Calculated properties

Compound  System  Theory  Remark  Result
non-crystalline InGaZnO$_{4}$ formed by cooling at 270 kelvin per picosecond  O atom (bonded to 4 In; 3.25 Å from the defect) at interstitial H (charge -1; as a hydroxyl; nearest metals Zn at 2.6 Å, In at 2.7 Å, In at 2.7 Å, In at 2.7 Å and In at 2.9 Å)  r²SCAN  such values missed their lab check; a learned potential made the glass; it may ionize in a larger cell; metals trap two of the electrons, and in HSE06 such forms are almost never as stable as charge +1; the sign means little, as η is near 1  oxygen-17 quadrupolar coupling C_Q -3.49 MHz; asymmetry parameter of the nuclear quadrupole interaction 0.97
lone rhodium adatom at an A step on Rh(111) whose edge has silicon in every second site  -  transition-state theory on RPBE with PBEsol's prefactor  the same calculation in r2SCAN+rVV10 missed its lab check on barriers; the adatom is metastable, as it's lower once it enters or rearranges the surface; the added element's arrangement is assumed  hopping rate per path along the step edge, at its foot, at 25 °C 0.051 s⁻¹; hopping rate per path along the step edge, at its foot, at 100 °C 32 s⁻¹; hopping rate per path along the step edge, at its foot, at 250 °C 48000 s⁻¹; hopping rate per path along the step edge, at its foot, at 400 °C 2.8e+06 s⁻¹
gas-phase reaction ZnMe(acac) → ZnMe + acac  acac: acetylacetonato  ωB97M-V//PBE0-D3(BJ)  not checked against measurements  BDE at 298 K 407.5 kJ/mol; reaction Gibbs energy, Δ$_{r}$G, at T = 298 K and p = 1 bar 355 kJ/mol; reaction Gibbs energy, Δ$_{r}$G, at T = 500 K and p = 1 bar 317 kJ/mol; reaction Gibbs energy, Δ$_{r}$G, at T = 700 K and p = 1 bar 280 kJ/mol
Ru(0001) slab with an ordered (2×2) overlayer of O adatoms in threefold hcp positions (¼ monolayer)  surface Ru atom (bonded to 9 Ru, and to Cl of the adsorbate; 1.2 Å below the adsorbate-free surface's top heavy atom; one of 2 alike) beside intact adsorbed InCl3, coverage 0.99 per nm²  RPBE ΔSCF on r2SCAN+rVV10 geometries  its lab check passed, but had no case like this; partly dissociated, with a bond stretched by over 18%; at best metastable, as a reacted form is lower  BE(Ru 3d5/2) relative to the Fermi edge with single-line experimental calibration 279.73 eV; binding energy offset of the ruthenium 3d5/2 photoemission peak from the substrate's own peak -0.27 eV
MoOCl$_{3}$ adsorbate on the Si termination of hexagonal MoSi$_{2}$(10$\bar{1}$1)  -  r2SCAN+rVV10//rev-vdW-DF2  the same calculation in rev-vdW-DF2 missed its lab check; some starts fell apart, so it may be short-lived  adsorption energy ΔE$_{ads}$ (exothermic negative) -3.26 eV; formation energy taking Mo(s), HCl(g), H$_{2}$O(g) and H$_{2}$(g) as the reference states -3.73 eV
reaction Al(N(CH3)2)2Cl* → Al(N(CH3)2)Cl* + N(CH3)2* on RhAl(110)  -  non-spin-polarized r2SCAN+rVV10//rev-vdW-DF2  the same calculation in rev-vdW-DF2 missed its lab check; these minima needn't be the lowest  forward energy barrier measured from the nearest reactant-side minimum along the reaction path 0.700 eV; intrinsic reverse barrier from the local minimum adjoining the transition state on the product side 0.582 eV
a shorted capacitor of tetragonal (P4mm) BaTiO3 (001) between V(001) electrodes  17 cation planes thick, ending in TiO2, bcc V strained to fit the film, abrupt single-domain model  r2SCAN+rVV10  not checked against measurements; the electrode is strained by up to 5.9%; carriers spilled into the film in r2SCAN+rVV10, so barriers and fields reflect a pinned band edge, not the interface  out-of-plane polarization ratio P$_{mid}$-film/P$_{bulk}$ 91 %
polar orthorhombic (Pca21) Hf0.5Zr0.5O2 with La on 6.25% of the cation sites and compensating vacancies on 1.56% of the O sites  (111) film at -2% biaxial strain, one quasi-random Hf15Zr15La2O63 cell, uniform polarization reversal with oxygen crossing the cation planes, through Pbcm  r²SCAN  not checked against measurements  activation barrier for ferroelectric switching 137.1 meV per formula unit; end-point energy difference of the switching path (final minus initial) at fixed dopant arrangement 13.2 meV per formula unit; spontaneous polarisation along c, taken as half the switched charge 65.3 μC/cm²
clean Si(001)-2×1  band of the twist of SiH2 bonded to Ge and Si (mixed with the wag of SiH2 bonded to Ge and Si; one mode per cell) at the reacting site after the step Si2H6(g) → Si2H5* + H* (at the two atoms of one dimer (bare Si and bare Ge)), 2.4 nm² cell  r2SCAN+rVV10  the product may have lower forms  harmonic frequency 653 cm^-1
wurtzite CoO(0001) with 5.7 bridging OH per nm² (a model of cobalt's native oxide)  reaction OH* + Hacac → acac* + H2O (Hacac = acetylacetone (enol)), 1.40 nm² cell  r2SCAN+rVV10  -  d$_{TS}$(H–O) of the bond formed in the reaction 2.16 angstrom; d$_{TS}$(Co–O) of the bond formed in the reaction 2.60 angstrom; d$_{TS}$(O–H) of the bond cleaved in the reaction 0.98 angstrom; shorter of the two scissile cobalt–oxygen bond distances at the transition state 2.02 angstrom; cobalt–oxygen distance in the transition state for the longer of the two such bonds broken in the reaction 2.02 angstrom; lower bound on the imaginary frequency along the reaction coordinate at the transition state 95 cm^-1
P21/c Hf$_{0.25}$Zr$_{0.75}$O$_{2}$ with 12.5% of the cations replaced by Gd, charge-balanced by O vacancies at 3.12% site concentration  stress-free, one quasi-random Zr21Hf7Gd4O62 cell  GGA-PBEsol  not checked against measurements  tr(ε$_{∞}$)/3 5.07
In-Ga-Zn oxide (amorphous, 1:1:2 metal atomic ratio)  Zn atom (neighbours O at 1.84, 1.85 and 2.06 Å; nearest metal In at 2.81 Å; 1.91 Å from the defect) at an O vacancy (charge +1; the missing O was bonded to 3 In and 1 Zn; nearest metals Zn at 1.9 Å, In at 2.1 Å, In at 2.4 Å, In at 2.7 Å and Zn at 3.6 Å)  LAK on r2SCAN geometries  not checked against measurements; a learned potential made the glass; it may ionize in a larger cell; the isotropic part lacks core polarization; this form is never the stable one in HSE06  a$_{iso}$(⁶⁷Zn) 24.1 MHz; smallest-magnitude ⁶⁷Zn A-tensor principal component 14.5 MHz; intermediate-magnitude principal value of the ⁶⁷Zn hyperfine tensor 22.5 MHz; largest-magnitude ⁶⁷Zn A-tensor principal component 35.3 MHz
regular network Al-O bond near the interface of a-InGaZn$_{4}$O$_{7}$ with an a-Al$_{2}$O$_{3}$ overlayer  1.3 Å into the amorphous Al2O3 from interface 2, total charge 0, reaction: among the atoms of Al-O + HF, a step that breaks Ga-O, In-O, Zn-F, Zn-O, O-Al, O-H, Al-O and Al-O and forms In-O, Zn-O, O-Al, O-H, O-Al, Al-O, Al-F and Al-F  HSE06  one path at one site in one model; not checked against measurements  ΔE$_{rxn}$ 0.40 eV
amorphous SiO_x (x = 1.75) in a supercell of composition Si$_{40}$O$_{70}$  reaction Si-O + H2O → Si-OH + H-O of one molecule with one Si-O bond, at one 1.63 Å bond picked as typical, with the attacked Si bonded to 4 O, and the leaving O to 2 Si at an angle of 139° to the bond  r2SCAN+rVV10  the glass is a bond-switching model; other bonds change too  ZPE-corrected minus uncorrected reaction energy (both measured from the free gas and the empty glass) 0.14 eV
AlN(0001) surface terminated by NH$_{2}$ on three quarters of the top Al and by NH$_{3}$ on the remaining quarter  reaction NH2* + butanal → N=C4H8* + H2O, 1.00 nm² cell, gas at 10 Pa  transition-state theory on ωB97M-V//r2SCAN+rVV10  r2SCAN+rVV10 missed its lab check on sticking probabilities; a higher saddle may lie on the way; a lower path may exist; a lower, reacted state exists; other bonds change too; the polar slab has an unscreened field; with estimated vibrations  Arrhenius activation energy E$_{a}$ with the adsorbed state as initial state, T = 250 °C 2.18 eV; log k (base 10, k in s⁻¹) for the surface reaction from the adsorbed state at 250 °C -10.3; log10 of the back-reaction rate constant in s⁻¹ at 250 °C -4.4; log10 of the reactive sticking coefficient at 250 °C -22.5
third intermediate in the aqueous cleavage of the Si-N bond of Si(NH2)3-N(CH3)SiH3 (a cluster model of SiCN) by HF  3 further explicit waters, etchant at 1 mol/L, associative path; at this point: adduct  B3LYP-D4/C-PCM  -  Si-N bond distance (bond to the leaving group) 2.105 angstrom; internuclear separation R(Si–F) of the new bond 1.718 angstrom; angle subtended at the central atom by the added group and the leaving group 177 deg